DFT results

With r2SCAN with HSE06 band edges, we obtain for a W interstitial defect (W_i) in O2 Zr1 (No. 137) (remark: a lower state may be missing; such peaks were too low in GaN) a peak emission energy E_em for electron capture at charge +3 (if radiative) of 2.14 eV. With r2SCAN with HSE06 band edges, we obtain for a Zr atom occupying an Al lattice site (Zr_Al) in α-Al2O3 (No. 167) (remark: such peaks were too low in GaN; this method missed its lab check on levels) an emission peak energy for radiative hole capture in charge state 0 of 5.09 eV. With r2SCAN with HSE06 band edges, we obtain for Sn on Al's site in ScAl7N8 (Cm) (an ordered alloy, on the 2a site with 4 N neighbours at a mean 1.91 Å) (remark: a charge may not be stable; such peaks were too low in GaN; this method missed its lab check on levels) an emission peak energy for radiative hole capture in charge state 0 of 3.07 eV. With r2SCAN+rVV10 with HSE06 band edges, we obtain for a Co interstitial defect (Co_i) in 2H-WS2 (No. 194) (remark: a lower state may be missing; such peaks were too low in GaN) an emission peak energy for radiative hole capture in charge state -1 of 0.79 eV. With r2SCAN with HSE06 band edges, we obtain for an As atom occupying an O lattice site (As_O) in ferroelectric orthorhombic HfO2 (Wyckoff 4a site, coordinated by 3 Hf and 1 O, mean neighbour distance 2.21 Å) (remark: a charge may not be stable; such peaks were too low in GaN; this method missed its lab check on levels) an emission peak energy for radiative hole capture in charge state -1 of 2.25 eV. With r2SCAN with HSE06 band edges, we obtain for a Nb atom occupying a Ga lattice site (Nb_Ga) in wurtzite GaN (No. 186) (remark: such peaks were too low in GaN) an emission peak energy for radiative hole capture in charge state +1 of 1.83 eV. With r2SCAN with HSE06 band edges, we obtain for a Bi atom occupying a C lattice site (Bi_C) in 4H-SiC (No. 186) (2b site, CN = 4 (Si), d_avg = 1.88 Å) (remark: such peaks were too low in GaN; this method missed its lab check on levels) a peak emission energy E_em for electron capture at charge +2 (if radiative) of 2.53 eV. Calculations on an Au interstitial defect (Au_i) in h-BN with r2SCAN+rVV10 with HSE06 band edges (remark: a lower state may be missing; such peaks were too low in GaN) yield an emission peak energy for radiative hole capture in charge state 0 of 2.16 eV.